Computed values

Sc₂As (P4/nmm, No. 129) | HISS+SOC | calculated band gap 0.0 eV